{"formula": "K2TeBr2Cl4 (010) surface", "sg": "P21/c", "xc": "r²SCAN+rVV10", "surface energy [J/m^2]": 0.19}
{"formula": "Fe7Li5O12", "sg": "C2", "xc": "r²SCAN+U", "largest atomic magnetic moment [μ_B]": 3.96, "saturation magnetisation μ_0M_s [T]": 0.69, "energy of the lowest non-ferromagnetic order relative to the ferromagnetic state [meV per magnetic atom]": -61}
{"formula": "CrCaTeO6", "sg": "P312", "xc": "r²SCAN+rVV10", "crystal density [g/cc]": 4.71, "formation energy ΔEcp relative to the most competing phases [meV/atom]": 17, "cohesive energy [eV/atom]": 4.94}
{"formula": "Ca6Tl5", "sg": "Immm", "xc": "r²SCAN+rVV10", "remark": "the magnetic order is undecided", "largest atomic magnetic moment [μ_B]": 0.13, "saturation magnetisation μ_0M_s [T]": 0.03, "modulus of the electron spin polarization P(EF) [%]": 47, "energy of the lowest non-ferromagnetic order relative to the ferromagnetic state [meV per magnetic atom]": 2}
{"formula": "SnZnCu2TeSe3", "sg": "P1", "case": "carriers: holes", "xc": "HSE06 with spin-orbit coupling where it matters, averaged at 300 K, over all directions", "average hole effective mass (HSE06) [m₀]": 0.47}
{"formula": "Al5Ge (110) surface", "sg": "Cmmm", "xc": "r2SCAN meta-GGA", "surface energy [J/m^2]": 0.83}
{"formula": "Y2FeAl4Ge2", "sg": "I4/mmm", "xc": "r2SCAN meta-GGA", "crystal density [g/cc]": 4.84, "formation energy ΔEcp relative to the most competing phases [meV/atom]": -19, "cohesive energy [eV/atom]": 4.48, "electronic DOS g(EF) [per eV per atom]": 0.36}
{"formula": "MoNbB", "sg": "Cmcm", "xc": "r2SCAN meta-GGA", "elongation ratio of the Wulff shape": 1, "Wulff shape flatness": 1, "dominant facet family's share of the equilibrium crystal shape (ECS) area [%]": 30, "Wulff-averaged surface energy [J/m^2]": 3.202, "energy of formation of a 5 nm nanocrystal [eV/atom]": -0.235, "equilibrium morphology sphericity": 0.96}
{"formula": "SnTi2N (10-10) surface", "sg": "P63/mmc", "xc": "r2SCAN meta-GGA", "surface energy [J/m^2]": 1.22}
{"formula": "B-Nb2O5", "sg": "C2/c", "xc": "a search for hops corrected in HSE06 (with a learned potential, which alone relaxed some or all structures)", "HSE06 migration energy for three-dimensional vacancy-mediated O diffusion [eV]": 1.49}
{"formula": "Ga2Ag2Se3S", "sg": "C2", "case": "Va_Ag (q = 0) center", "xc": "r²SCAN+rVV10", "M_tot(with vacancy) − M_tot(pristine) [μ_B]": 0.00}
{"formula": "V2TaC", "sg": "P4/nmm", "xc": "r2SCAN meta-GGA", "enthalpy of formation [eV/atom]": -0.42}